PBEsol gives the (010) face of ordered Ta$_{0.5}$Nb$_{0.5}$As$_{0.5}$P$_{0.5}$ (space group Imm2) (film thickness 8.5 Å) a surface energy of 2.84 J/m2.
PBE gives the (010) surface of Mo2AsP (space group Pmc21) (12.8 Å film) a surface energy of 2.18 J/m2.